Calculated properties

## Ca$_{4}$Rh$_{9}$Pb$_{3}$B$_{2}$ (P$\bar{6}$m2, no. 187)
DFT-r2SCAN results
energy of formation: -0.45 eV per atom

## BaErCuS$_{3}$ (Cmcm, no. 63)
DFT-r2SCAN results
energy of formation: -2.00 eV per atom

## Lu2YBi3 (P63/mcm)
DFT-r2SCAN results
energy of formation: -0.95 eV per atom

## KSi$_{2}$BO$_{6}$ (P1, no. 1)
DFT-r2SCAN results
energy of formation: -2.79 eV per atom

## (C$_{3}$H$_{6}$O)(Br$_{2}$) (C2/c, no. 15)
r2SCAN+D4 results
energy of formation: -0.28 eV per atom

## CuReO4 (I-42m)
DFT-r2SCAN results
energy of formation: -1.38 eV per atom

## Tl$_{3}$ScF$_{6}$ (C2/c, no. 15)
DFT-r2SCAN results
energy of formation: -2.87 eV per atom

## CsLi2Bi (Pmmn)
DFT-r2SCAN results
energy of formation: -0.62 eV per atom

## K$_{2}$SiBr$_{6}$ (Fm$\bar{3}$m, no. 225)
r2SCAN+rVV10 results
energy of formation: -1.31 eV per atom

## TiTaCS2 (P3m1)
r2SCAN+rVV10 results
energy of formation: -1.13 eV per atom

## NaOs$_{2}$P$_{2}$ (I4/mmm, no. 139)
r2SCAN+rVV10 results
energy of formation: -0.39 eV per atom

## PaPtSi (P3m1)
DFT-r2SCAN results
energy of formation: -1.06 eV per atom

## RbCoF4 (Cmcm)
r2SCAN+U results
energy of formation: -2.52 eV per atom

## Ti5B2C4 (R-3m)
DFT-PBE results
energy of formation: -0.67 eV per atom

## K2Cr3F9 (P1)
r2SCAN+U results
energy of formation: -2.93 eV per atom

## potassium lutetium tetrafluoride (I4_1/amd, tetragonal)
DFT-r2SCAN results
energy of formation: -3.91 eV per atom